Formula & Symmetry & Method & E_form [eV/atom] \\
\hline
La2AgGa & Fm-3m, #225 & r²SCAN & -0.5 \\
ZrPt5Zn4 & P4/mmm & r²SCAN & -0.7 \\
TiFeCoGe & F-43m & r²SCAN & -0.4 \\
Cu2Cr2O7 & Fdd2, #43 & r2SCAN+U & -1.4 \\
C17H20Br2O & P2_1, #4 & r2SCAN+rVV10 & -0.1 \\
Y2Pd3Ge5 & Ibam, #72 & r²SCAN & -0.7 \\
YCr3(BO3)4 & R32 & r2SCAN+U & -2.8 \\
KFeHBP2O9 & P-1, #2 & r2SCAN+U & -2.3 \\